Computed values

| Formula | Space group | System | Theory | Remark | Result |
|---|---|---|---|---|---|
| Ge<sub>7</sub>Si | P2<sub>1</sub>/m | Vac<sub>Si</sub><sup>×</sup> defect, 64-atom cell | r2SCAN meta-GGA | - | avg. 1NN radial relaxation around the defect (+ outward, − inward) -0.554 Å; maximum host-atom displacement 2.153 Å |
| InAl3P3Sb | R3m | (11-20) surface, 8.1 Å film | DFT (PBEsol) | - | surface energy σ 0.69 J/m^2 |
| RuGaF<sub>6</sub> | R-3 | Vac<sub>F</sub><sup>×</sup> defect, 32-atom cell, from the pure elements | DFT (PBEsol) | - | defect formation enthalpy ΔH<sub>f</sub> 4.46 eV |
| PdAuAgCu | P4mm | - | EAM (force field) | doubtful: it relaxed to a cell whose proportions differ from the given one's by over 8%; without LO-TO splitting | highest phonon wavenumber at q = 0 (without LO–TO splitting) 206 cm-1 |
| δ-Al3Ni2 | P-3m1 | Ga substituting for Ni, 1 in 12 | SevenNet-l3i5 (machine-learned potential) | - | substitution energy 1.66 eV |
| VMnAl<sub>2</sub> | P4/mmm | Re<sub>Mn</sub> defect, 1 in 8 | DFT (PBEsol) | - | average DOS within approximately ±0.4 eV of the Fermi level 0.720 states/eV per atom; spin polarization near the Fermi level -2.05 %; total magnetic moment per cell 18.01 μ_B; max. atomic spin moment m<sub>s</sub> 2.470 μ_B |
| (001)-oriented Mn<sub>2</sub>Ni<sub>4</sub>Zn<sub>3</sub> surface | C2/m | 14.7 Å film | HISS | - | magnetic moment 1.10 μB/atom |
| (100)-oriented RuIn<sub>3</sub> surface | P4<sub>2</sub>/mnm | 14.0 Å film | PET-OMat-S (machine-learned potential) | - | surface energy σ 1.30 J/m^2 |
| MgCd<sub>2</sub>Y<sub>3</sub>PtCu<sub>2</sub> | Amm2 | - | DFT-LDA | doubtful: it includes the strain energy of another functional's geometry | Mg<sub>3</sub>Y<sub>3</sub>PtCu<sub>2</sub>–Cd<sub>3</sub>Y<sub>3</sub>PtCu<sub>2</sub> mixing energy (P-62m endmembers as reference) -8.049 meV/atom |
| Cd<sub>4</sub>HgZnTe<sub>6</sub> | R3 | Bi<sub>Te</sub> defect (next to 4 Cd), 1 in 12 | DFT-LDA | doubtful | total magnetic moment per cell 0.445 μ_B; max. atomic spin moment m<sub>s</sub> 0.073 μ_B |
| Sr<sub>3</sub>Sc<sub>2</sub>Cu<sub>2</sub>O<sub>5</sub>Se<sub>2</sub> | I4/mmm | S<sub>Se</sub> defect, 1 in 4 | DFT (PBEsol) | - | substitution energy -0.26 eV |
| YIn<sub>7</sub> | Fm-3m | Cd<sub>In</sub> defect (next to 10 In and 2 Y), 1 in 28 | HSE06 hybrid DFT | - | substitution energy 0.12 eV |
| HfGeN2O | Cc | - | r2SCAN meta-GGA | - | formation energy per atom -1.48 eV atom⁻¹ |
| WMoGeSi<sub>3</sub> | Cmcm | - | r2SCAN meta-GGA | - | formation energy per atom -0.27 eV atom⁻¹ |
| BaI<sub>2</sub>O<sub>6</sub> | C2/c | Cs<sub>Ba</sub> defect, 1 in 4 | HSE06 hybrid DFT | - | computed largest gap near E<sub>F</sub> 4.727 eV; computed energy gap between occupied and unoccupied states 0.000 eV |
| Ga4BAs5 | I-4 | neutral Ga-on-B antisite, 40-atom cell, from the pure elements | HSE06 hybrid DFT | doubtful: it includes the strain energy of another functional's geometry | defect formation enthalpy ΔH<sub>f</sub> -0.83 eV |